Computed values

HfRh₄Ag₂Si (space group P4/mmm) by MACE-MPA-0 (machine-learned potential) → formation energy per atom -0.4 eV atom⁻¹
C40 niobium disilicide by r²SCAN+rVV10 → formation energy per atom -0.6 eV atom⁻¹ [measured: formation enthalpy -0.4771 eV/atom (hexagonal, 298 K)]
VFe₃ (space group I4/mmm) by RPA@PBEsol (remark: doubtful: it includes the strain energy of another functional's geometry) → formation energy per atom -0.1 eV atom⁻¹
Li3AuCl4 (space group R3m) by HSE → formation energy per atom -1.4 eV atom⁻¹
LuHf₂NbO₈ (space group I-4m2) by GGA-PBEsol → formation energy per atom -3.0 eV atom⁻¹
Sn₂GeSiO₈ (space group I-4) by MACE-MPA-0 (machine-learned potential) → formation energy per atom -1.9 eV atom⁻¹
PbSn₂HgTe₄ (space group Cmmm) by r²SCAN → formation energy per atom -0.3 eV atom⁻¹
ordered In₀.₅Al₀.₅O (space group Cm) by r²SCAN (remark: doubtful: it relaxed to a cell whose proportions differ from the given one's by over 8%) → formation energy per atom -2.2 eV atom⁻¹
VIr3 (space group I4/mmm) by GGA-PBEsol → formation energy per atom -0.4 eV atom⁻¹
AuCu₂GaS₄ (space group I-42m) by HSE (remark: doubtful: it includes the strain energy of another functional's geometry) → formation energy per atom -0.3 eV atom⁻¹
Ba₂CaNb₃O₉ (space group P-3m1) by MACE-MPA-0 (machine-learned potential) → formation energy per atom -2.9 eV atom⁻¹
Ru₅Sn₂Si (space group I4/mmm) by BEEF-vdW (remark: doubtful: it includes the strain energy of another functional's geometry) → formation energy per atom 0.0 eV atom⁻¹